Simulation summary

HSE06 predicts that the (010) surface of InGa2Sb3 (Cmc21) (11.4 Å film) has a surface energy γ of 0.40 J/m^2.